diamond cubic Si in Fd-3m, Zn on Si's site next to interstitial F, in its lowest form at each charge
functional: r²SCAN
charge-state transition level (0/-) referenced to the VBM: 0.25 eV
pressure coefficient of the (0/-1) charge transition level with respect to the valence band edge: -1 meV/GPa
d[E$_C$ − ε(0/-1)]/dP: -17 meV/GPa

β-gallia in C2/m, Mg–Hf defect pair (Mg$_\text{Ga}$–Hf$_\text{Ga}$), global-minimum configuration found for each charge state
functional: DD-r2SCAN
remark: not checked against measurements
charge-state transition level (+/0) referenced to the VBM: 1.25 eV
pressure coefficient of the (+1/0) charge transition level with respect to the valence band edge: -8 meV/GPa
d[E$_C$ − ε(+1/0)]/dP: 53 meV/GPa

α-quartz silicon dioxide, H–Ge defect pair (H$_\text{i}$–Ge$_\text{Si}$), global-minimum configuration found for each charge state
functional: HSE06
remark: not checked against measurements
charge-state transition level (+/-) referenced to the VBM: 4.62 eV
pressure coefficient of the (+1/-1) charge transition level with respect to the valence band edge: 116 meV/GPa
d[E$_C$ − ε(+1/-1)]/dP: -11 meV/GPa

Pb2ZrTiO6 in R3m, vanadium (V, which isn't a vacancy) on Pb's site, on the 3a site with 9 O neighbours at a mean 2.77 Å
functional: r2SCAN with HSE06 band edges
remark: less sure for a partly filled d or f shell; the carriers may be the host's own; a charge may not be stable; the host's gap is unsure; this method missed its lab check
charge-state transition level (0/2-) referenced to the VBM: 3.37 eV
charge-state transition level (0/2-) under the CBM: 0.51 eV

rhombohedral perovskite lanthanum aluminum oxide, missing Al atom, total magnetic moment 2 μB for q = +1 and 1 μB for q = 0, metastable configuration at q = 0
functional: r²SCAN
remark: the same atoms are lower as another defect; this method missed its lab check
charge-state transition level (+/0) referenced to the VBM: 0.12 eV
charge-state transition level (+/0) under the CBM: 4.27 eV

4H-silicon carbide in P6$_3$mc, H–Ge defect pair (H$_\text{i}$–Ge$_\text{Si}$), Si(k) site, total magnetization 1 μ_B (q = 0) and 0 μ_B (q = -1)
functional: DD-r2SCAN
remark: one charge is never the lowest (negative U); the pair isn't bound at some charges
charge-state transition level (0/-) referenced to the VBM: 1.34 eV
charge-state transition level (0/-) under the CBM: 2.16 eV

HfZrO4 in Pc, C on O's site next to Y on Zr's site, an ordered alloy, in its lowest form at each charge
functional: DD-r2SCAN
remark: its two charges lie on unlike sites or axes; not checked against measurements
charge-state transition level (2+/+) referenced to the VBM: 3.38 eV
pressure coefficient of the (+2/+1) charge transition level with respect to the valence band edge: -15 meV/GPa
d[E$_C$ − ε(+2/+1)]/dP: 28 meV/GPa

alpha-Al2O3 in R-3c, Zr on Al's site next to Zr on Al's site, in its lowest form at each charge
functional: HSE06
remark: the spin is unsure; its two charges lie on unlike sites or axes; not checked against measurements
charge-state transition level (0/-) referenced to the VBM: 6.60 eV
pressure coefficient of the (0/-1) charge transition level with respect to the valence band edge: 21 meV/GPa
d[E$_C$ − ε(0/-1)]/dP: 30 meV/GPa

YAl3N4 in Cm, Re on Y's site, an ordered alloy
functional: r2SCAN with HSE06 band edges
remark: spin-orbit coupling matters here, and is left out; less sure for a partly filled d or f shell; an unsure finite-size correction; the host's gap may be too narrow
charge-state transition level (3+/2+) referenced to the VBM: 1.09 eV
charge-state transition level (3+/2+) under the CBM: 2.62 eV

cubic scandium(III) oxide, O-site N, total spin moment of 2 μB in the +3 charge state and 1 μB in the +2 charge state
functional: r²SCAN
remark: one charge is never the lowest (negative U); this method missed its lab check
charge-state transition level (3+/2+) referenced to the VBM: 0.44 eV
charge-state transition level (3+/2+) under the CBM: 4.00 eV

ZrSiO4 in I41/amd, interstitial Pd
functional: DD-RSH-CAM
remark: a lower state may be missing; less sure for a partly filled d or f shell; the carriers may be the host's own; a charge may not be stable; this method missed its lab check
charge-state transition level (2-/3-) referenced to the VBM: 7.44 eV
charge-state transition level (2-/3-) under the CBM: 0.56 eV

bixbyite indium sesquioxide, In-site Au, In sublattice position coordinated by 6 O atoms, mean separation 2.19 Å, total spin magnetization 1 μB (charge state +1), 0 μB (charge state 0), metastable state of the +1 defect
functional: r²SCAN
remark: one charge is never the lowest (negative U); this method missed its lab check
charge-state transition level (+/0) referenced to the VBM: 0.69 eV
charge-state transition level (+/0) under the CBM: 0.98 eV

beta-Si3N4 in P63/m, Ge on Si's site next to a vacancy of N, in its lowest form at each charge
functional: r²SCAN
remark: its two charges lie on unlike sites or axes; not checked against measurements
charge-state transition level (0/-) referenced to the VBM: 2.41 eV
pressure coefficient of the (0/-1) charge transition level with respect to the valence band edge: -2 meV/GPa
d[E$_C$ − ε(0/-1)]/dP: 17 meV/GPa

tetragonal ordered Ga$_{0.5}$Al$_{0.5}$Sb in P-4m2, Ga-site Cu, alloy with ordered site occupancies
functional: r2SCAN+rVV10 with HSE06 band edges
remark: spin-orbit coupling matters here, and is left out; less sure for a partly filled d or f shell; this method missed its lab check
charge-state transition level (-/2-) referenced to the VBM: 0.40 eV
charge-state transition level (-/2-) under the CBM: 0.69 eV

diamond (carbon), H–Sn defect pair (H$_\text{i}$–Sn$_\text{C}$), total spin moment of 0 μB in the +1 charge state and 1 μB in the 0 charge state
functional: r²SCAN
remark: the pair isn't bound at some charges; this method missed its lab check
charge-state transition level (+/0) referenced to the VBM: 2.20 eV
charge-state transition level (+/0) under the CBM: 2.16 eV

HfO2 in Pca21, Mg on Hf's site, net spin 1 μB at charge +1 and 0 μB at charge 0, in a metastable form at charge 0
functional: DD-r2SCAN
remark: the same atoms are lower as another defect
charge-state transition level (+/0) referenced to the VBM: 1.36 eV
charge-state transition level (+/0) under the CBM: 5.51 eV

cubic ordered Ga$_{0.875}$Al$_{0.125}$As in F-43m, Al-site vanadium, alloy with ordered site occupancies
functional: HSE06
remark: spin-orbit coupling matters here, and is left out; less sure for a partly filled d or f shell; this method missed its lab check
charge-state transition level (0/-) referenced to the VBM: 1.33 eV
charge-state transition level (0/-) under the CBM: 0.15 eV

wurtzite ZnO in P63mc, Te on O's site, net spin 0 μB at charge +4 and 1 μB at charge +3, in a metastable form at charge +3
functional: DD-r2SCAN
remark: the same atoms are lower as another defect; one charge is never the lowest (negative U); an unsure charge correction
charge-state transition level (4+/3+) referenced to the VBM: 0.80 eV
charge-state transition level (4+/3+) under the CBM: 2.55 eV

cubic dysprosium(III) oxide, Co at an interstitial site
functional: DD-RSH-CAM
remark: a lower state may be missing; less sure for a partly filled d or f shell; the host's gap may be too wide; this method missed its lab check
charge-state transition level (3+/2+) referenced to the VBM: 1.13 eV
charge-state transition level (3+/2+) under the CBM: 5.60 eV
charge-state transition level (2+/+) referenced to the VBM: 4.58 eV
charge-state transition level (2+/+) under the CBM: 2.15 eV

gallium(III) nitride, P–Ca defect pair (P$_\text{N}$–Ca$_\text{Ga}$), total magnetic moment 0 μB for q = +3 and 1 μB for q = +2, metastable configuration at q = +2
functional: r²SCAN
remark: it has rearranged away from the named sites; one charge is never the lowest (negative U); the same atoms are lower as another defect; this method missed its lab check
charge-state transition level (3+/2+) referenced to the VBM: 0.01 eV
charge-state transition level (3+/2+) under the CBM: 2.35 eV

cubic ordered Ga$_{0.75}$Al$_{0.25}$P in P-43m, P-site Sn, alloy with ordered site occupancies
functional: DD-RSH-CAM
remark: this method missed its lab check
charge-state transition level (+/0) referenced to the VBM: 0.51 eV
charge-state transition level (+/0) under the CBM: 1.87 eV
charge-state transition level (0/-) referenced to the VBM: 0.82 eV
charge-state transition level (0/-) under the CBM: 1.55 eV

Cl on N's site beside Cl on N's site in free-standing monolayer h-BN
functional: r2SCAN+rVV10 + SOC
remark: such values missed their lab check
charge-state transition level (+/0) referenced to the VBM: -0.48 eV
defect level ε(+1/0) with respect to the vacuum level: -6.52 eV

monoclinic arsenic(III) selenide in C2/m, Co at an interstitial site
functional: G₀W₀@r2SCAN + r2SCAN+rVV10 relaxation energies
remark: a lower state may be missing; less sure for a partly filled d or f shell; a charge may not be stable; not converged with the cell's size; not checked against measurements
charge-state transition level (3+/2+) referenced to the VBM: 0.29 eV

triclinic ordered GeSe$_{0.25}$S$_{0.75}$ in P-1, Ag at an interstitial site, alloy with ordered site occupancies
functional: r2SCAN+rVV10 with HSE06 band edges
remark: a lower state may be missing; less sure for a partly filled d or f shell
charge-state transition level (+/-) referenced to the VBM: 1.11 eV
charge-state transition level (+/-) under the CBM: 0.50 eV

aluminum nitride, N–Zr defect pair (N$_\text{i}$–Zr$_\text{Al}$), global-minimum configuration found for each charge state
functional: DD-r2SCAN
remark: not checked against measurements
charge-state transition level (+/0) referenced to the VBM: 2.38 eV
pressure coefficient of the (+1/0) charge transition level with respect to the valence band edge: -5 meV/GPa
d[E$_C$ − ε(+1/0)]/dP: 49 meV/GPa

hexagonal La2O3 in P-3m1, F on O's site next to a vacancy of O, in its lowest form at each charge
functional: DD-r2SCAN
remark: the spin is unsure; not checked against measurements
charge-state transition level (2-/3-) referenced to the VBM: 5.68 eV
pressure coefficient of the (-2/-3) charge transition level with respect to the valence band edge: 25 meV/GPa
d[E$_C$ − ε(-2/-3)]/dP: -22 meV/GPa

wurtzite beryllia in P6$_3$mc, Be-site Er
functional: HSE06
remark: a charge may not be stable; an unsure finite-size correction; the host's gap may be too narrow; this method missed its lab check; 4f levels left out
charge-state transition level (3-/5-) referenced to the VBM: 9.52 eV
charge-state transition level (3-/5-) under the CBM: 0.05 eV

an extra La atom in amorphous MgAl2O4, mean over cells' lowest sites
functional: r2SCAN+rVV10 on r2SCAN geometries
remark: not checked against measurements; a learned potential made the glass; charge or spin leaves the guest in some cells; a charge between them is left out, as it didn't stay on the guest
charge-state transition level (3+/+) referenced to the VBM: 3.33 eV

rutile TiO2 in P42/mnm, Mg on Ti's site
functional: HSE06
remark: the host's gap is unsure
charge-state transition level (0/2-) referenced to the VBM: 0.58 eV

Co_Mo-V_Se defect pair in a free-standing 2H-MoSe$_2$ monolayer
functional: dielectric-dependent range-separated hybrid r2SCAN
remark: such values missed their lab check
charge-state transition level (-/2-) referenced to the VBM: 2.20 eV
charge-state transition level (-/2-) under the CBM: 0.23 eV
defect level ε(-1/-2) with respect to the vacuum level: -3.78 eV

H-free amorphous silicon oxycarbide (9% C) with one extra Co atom, mean of per-cell minimum-energy sites
functional: PBEsol on r2SCAN geometries
remark: not checked against measurements; the glass is a bond-switching model
charge-state transition level (2+/+) referenced to the VBM: 0.94 eV

an extra Fe atom in amorphous Si3N4, mean over cells' lowest sites
functional: PBEsol on r2SCAN geometries
remark: not checked against measurements; a learned potential made the glass; the guest binds to a flaw of the glass in some cells; charge or spin leaves the guest in some cells; inside a band
charge-state transition level (3+/2+) referenced to the VBM: -0.40 eV